Crystal & Case & Method & Remark & Result \\
\hline
unsupported 6-cation-layer (001) slab cleaved from ferroelectric o-ZrO$_2$ (Pca21) & polar axis c, with 1 × (O²⁻ added on the positive face and O²⁻ taken off on the negative face) per 27 Å² cell, faces named by its polarization as cut & r²SCAN+rVV10 & not checked against measurements; the film left that phase as it relaxed, and what it became depends on the search; rough, as the bare film leaves this phase & E(film with charges on its faces) − E(bare film), per charge pair 0.073 eV \\
a free-standing (112) film of 8 cation layers cut from tetragonal (P42/nmc) HfO2 & indexed on a 3.6 × 3.6 × 5.2 Å cell, with 5 H2O taken up on each face per 36 Å² cell & r²SCAN on r²SCAN+rVV10 geometries & the same calculation in r2SCAN+rVV10 missed its lab check; the film left that phase as it relaxed, and what it became depends on the search & mean H$_2$O uptake energy per molecule, relative to the adsorbate-free film (negative if downhill) -1.377 eV \\